DFT results

Within rev-vdW-DF2, solid Re(C5HMe4)O3 (C5HMe4 has SMILES Cc1c(C)c(C)[cH-]c1C) (molecular crystal, space group P21/c) (remark: this method missed its lab check on differences between like compounds) is found to have a zero-point contribution to ΔH_sub of -3.9 kJ/mol.